First-principles data

When HfIrGe (Pnma) is calculated with r²SCAN, the net magnetic moment is 0.0 μB/atom.

We ran r²SCAN on Y2ReC2 (Pnma) and found that its net magnetic moment is 0.0 μB/atom.

We ran vdW-DF-cx on Zr2Zn (I4/mmm) and found that its net magnetic moment is 0.0 μB/atom.

We ran r²SCAN on Zr2GaN (P63/mmc) and found that its net magnetic moment is 0.0 μB/atom.

We ran r2SCANh on RbNbS5 (P21/c) and found that its net magnetic moment is 0.0 μB/atom.

When perovskite TmCrO3 is calculated with r2SCAN+U (remark: 4f moments left out), the net magnetic moment is 0.0 μB/atom.

When Sr7Mo4O19 (C2/m) is calculated with HSEsol, the net magnetic moment is 0.0 μB/atom.

We ran r²SCAN on MnPd4 (Cmmm) and found that its net magnetic moment is 1.1 μB/atom.

When palmierite-type Sr3V2O8 is calculated with r2SCANh, the net magnetic moment is 0.0 μB/atom.

When Cs2SnAs2 (Ibam) is calculated with r2SCANh, the net magnetic moment is 0.0 μB/atom.

We ran HSE06+D3 on SiS2 (Fdd2) and found that its net magnetic moment is 0.0 μB/atom.

When Sc5Bi4Te (I4/m) is calculated with r²SCAN, the net magnetic moment is 0.0 μB/atom.